First-principles data

Crystal & Symmetry & Method & Result & expt. \\
\hline
La-Pd-Cd compound La₂Pd₃Cd & Pnma & r²SCAN & magnetic moment 0.00 μ_B/atom & - \\
face-centered cubic metallic lithium(3 3 1) surface & - & r²SCAN & work function Φ 3.01 eV & Li (phase not stated): work function = 2.9 eV (relatively uncertain value, field emission) \\